## Ba2LaBiO6 [C2/m], uniaxial ε_[010] = -4.5%, ε_⊥ = 0
r2SCAN results
strain energy: 21.09 meV per atom
axial stress under uniaxial loading (tensile positive): -9.145 GPa

## PbCd3S4 [Cm], (100) biaxial strain, ε = +2%
r2SCAN results
strain energy: 4.661 meV per atom
half-trace of the in-plane stress tensor (compression negative): 1.381 GPa

## ordered In0.6Ga0.4P0.6As0.4 [Imm2], (001) biaxial strain, ε = +2%
r2SCAN+D4 results
mean atomic volume: 24.7 A^3/atom

## ordered Ni2Sn0.5Si0.5O4 [F-43m], P = 2 GPa
vdW-DF results
theoretical energy gap: 0.76 eV